CHCHCHC(CH)CHC* dissociation to CCHCHC(CH)CHC* + H* at the (0001) surface of ruthenium by rev-vdW-DF2 => length of the breaking C-H bond in the transition state 1.60 Å, ν‡ (magnitude of the imaginary frequency, fixed slab) 789 cm-1, net Bader charge of the adsorbate at the transition state -1.47 e, ZPE difference between transition state and initial state -0.11 eV
the reaction Mo((CH3)3CN)2(N(CH3)2)2* → Mo(CH3C(CH2)(CH3)N)((CH3)3CN)(N(CH3)2)2* + H* on Mo(110) precovered with 2.3 (CH3)3CN per nm², 1.75 nm² cell by rev-vdW-DF2 => length of the breaking C-H bond in the transition state 1.55 Å, ν‡ (magnitude of the imaginary frequency, fixed slab) 1110 cm-1, net Bader charge of the adsorbate at the transition state -1.47 e, ZPE difference between transition state and initial state -0.17 eV